Calculated properties

| Compound | Case | Theory | Remark | Result |
|---|---|---|---|---|
| the aqueous equilibrium [Mn(H2O)6]³⁺ + HO2⁻ ⇌ [Mn(HO2)(H2O)5]²⁺ + H2O | ligand, in any protonation state: peroxide | PBE0-D3(BJ)/SMD//B3LYP-D4 with no outer waters | the same calculation in ωB97M-V/SMD missed its lab check; the method's mean absolute error on like measurements is 8.8 log units; spin-contaminated | log10 of the binding constant at 25 °C 34.8 |
| aqueous complexation reaction [Ru(H$_2$O)$_6$]³⁺ + C$_5$HF$_6$O$_2$⁻ = [Ru(C$_5$HF$_6$O$_2$)(H$_2$O)$_4$]²⁺ + 2 H$_2$O | ligand, in any protonation state: hexafluoroacetylacetonate | ωB97M-V/SMD//B3LYP-D4 with 12 explicit outer waters | this method missed its lab check; the method's mean absolute error on like measurements is 1.8 log units | log10 of the binding constant at 25 °C 6.5; standard Gibbs energy of reaction at 25 °C -37.3 kJ/mol |
| reaction [Co(H$_2$O)$_6$]²⁺ + H$_2$PO$_2$⁻ ⇌ [Co(H$_2$PO$_2$)(H$_2$O)$_5$]⁺ + H$_2$O in aqueous solution | ligand, in any protonation state: hypophosphite | LC-ωPBE-D3(BJ)/SMD//B3LYP-D4 with no outer waters | the same calculation in ωB97M-V/SMD missed its lab check; the method's mean absolute error on like measurements is 8.8 log units | log10 of the binding constant at 25 °C 6.6 |
| reaction [Mg(H$_2$O)$_6$]²⁺ + NH$_3$ ⇌ [Mg(NH$_3$)(H$_2$O)$_5$]²⁺ + H$_2$O in aqueous solution | - | ωB97M-V/SMD//B3LYP-D4 with 12 explicit outer waters | this method missed its lab check; the method's mean absolute error on like measurements is 1.8 log units | log10 of the binding constant at 25 °C 2.1; standard Gibbs energy of reaction at 25 °C -12.0 kJ/mol |
| [Ga(NH$_3$)$_4$(H$_2$O)$_2$]^3+ + NH$_3$ <=> [Ga(NH$_3$)$_5$(H$_2$O)]^3+ + H$_2$O (aqueous) | - | ωB97M-V/SMD//B3LYP-D4 with 12 explicit outer waters | this method missed its lab check; the method's mean absolute error on like measurements is 1.8 log units | log10 of the binding constant at 25 °C 3.9; standard Gibbs energy of reaction at 25 °C -22.4 kJ/mol |
| aqueous complexation reaction [Ga(H$_2$O)$_6$]³⁺ + C$_5$H$_7$O$_2$⁻ = [Ga(C$_5$H$_7$O$_2$)(H$_2$O)$_4$]²⁺ + 2 H$_2$O | ligand, in any protonation state: acetylacetonate | ωB97M-V/SMD//B3LYP-D4 with 12 explicit outer waters | this method missed its lab check; the method's mean absolute error on like measurements is 1.8 log units | log10 of the binding constant at 25 °C 11.8; standard Gibbs energy of reaction at 25 °C -67.5 kJ/mol |
| stepwise complex formation [ZrCl$_5$(H$_2$O)]⁻ + Cl⁻ ⇌ [ZrCl$_6$]²⁻ + H$_2$O in water | - | PBE0-D3(BJ)/SMD//B3LYP-D4 with 12 explicit outer waters | the same calculation in ωB97M-V/SMD missed its lab check; the method's mean absolute error on like measurements is 2.2 log units | log10 of the binding constant at 25 °C -6.4 |
| [Au(NH$_3$)(H$_2$O)$_3$]^3+ + NH$_3$ <=> [Au(NH$_3$)$_2$(H$_2$O)$_2$]^3+ + H$_2$O (aqueous) | - | DLPNO-CCSD(T)/CBS//B3LYP-D4 plus ωB97M-V/SMD solvation with no outer waters | the same calculation in ωB97M-V/SMD missed its lab check; the method's mean absolute error on like measurements is 9.5 log units | log10 of the binding constant at 25 °C 21.2 |
| displacement of 2 H$_2$O from [Co(C$_2$H$_8$N$_2$)(H$_2$O)$_4$]²⁺(aq) by C$_2$H$_8$N$_2$(aq) to form [Co(C$_2$H$_8$N$_2$)$_2$(H$_2$O)$_2$]²⁺(aq) | ligand, in any protonation state: ethylenediamine | r2SCAN-D4/SMD//B3LYP-D4 with no outer waters | the same calculation in ωB97M-V/SMD missed its lab check; the method's mean absolute error on like measurements is 8.8 log units | log10 of the binding constant at 25 °C 9.7 |
| aqueous complexation reaction [Ru(H$_2$O)$_6$]³⁺ + C$_9$H$_6$NO⁻ = [Ru(C$_9$H$_6$NO)(H$_2$O)$_4$]²⁺ + 2 H$_2$O | ligand, in any protonation state: 8-hydroxyquinolinate | r2SCAN-D4/SMD//B3LYP-D4 with no outer waters | the same calculation in ωB97M-V/SMD missed its lab check; the method's mean absolute error on like measurements is 8.8 log units | log10 of the binding constant at 25 °C 39.1 |
| the aqueous equilibrium [InCl4(H2O)2]⁻ + Cl⁻ ⇌ [InCl5(H2O)]²⁻ + H2O | - | ωB97M-V/C-PCM//B3LYP-D4 with no outer waters | the same calculation in ωB97M-V/SMD missed its lab check | log10 of the binding constant at 25 °C 1.5 |
| ligand exchange reaction [Bi(H$_2$O)$_8$]³⁺ + H$_2$PO$_4$⁻ → [Bi(H$_2$PO$_4$)(H$_2$O)$_7$]²⁺ + H$_2$O in water | ligand, in any protonation state: phosphate | ωB97M-V/SMD//B3LYP-D4 with no outer waters | this method missed its lab check; the method's mean absolute error on like measurements is 8.1 log units | log10 of the binding constant at 25 °C 6.9; standard Gibbs energy of reaction at 25 °C -39.4 kJ/mol |
| the aqueous equilibrium [Al(H2O)6]³⁺ + C3H5O3⁻ ⇌ [Al(C3H5O3)(H2O)4]²⁺ + 2 H2O | ligand, in any protonation state: L-lactate | PBE0-D3(BJ)/SMD//B3LYP-D4 with no outer waters | the same calculation in ωB97M-V/SMD missed its lab check; the method's mean absolute error on like measurements is 8.8 log units | log10 of the binding constant at 25 °C 12.4 |
| aqueous equilibrium [Bi(H2O)8]³⁺ + C6H5O7³⁻ ⇌ [Bi(C6H5O7)(H2O)4] + 4 H2O | ligand, in any protonation state: citrate | PBE0-D3(BJ)/SMD//B3LYP-D4 with 12 explicit outer waters | the same calculation in ωB97M-V/SMD missed its lab check; the method's mean absolute error on like measurements is 2.2 log units | log10 of the binding constant at 25 °C 20.6 |
| coordination of the C$_2$F$_3$O$_2$⁻ anion to [Cu(H$_2$O)$_4$]⁺ in water to yield neutral [Cu(C$_2$F$_3$O$_2$)(H$_2$O)$_3$] and release one H$_2$O | ligand, in any protonation state: trifluoroacetate | DLPNO-CCSD(T)/CBS//B3LYP-D4 plus ωB97M-V/SMD solvation with no outer waters | the same calculation in ωB97M-V/SMD missed its lab check; the method's mean absolute error on like measurements is 9.5 log units | log10 of the binding constant at 25 °C 1.4 |
| stepwise complex formation [MnF$_3$(H$_2$O)$_3$]⁻ + F⁻ ⇌ [MnF$_4$(H$_2$O)$_2$]²⁻ + H$_2$O in water | - | r2SCAN-D4/SMD//B3LYP-D4 with 12 explicit outer waters | the same calculation in ωB97M-V/SMD missed its lab check; the method's mean absolute error on like measurements is 1.9 log units | log10 of the binding constant at 25 °C -1.8 |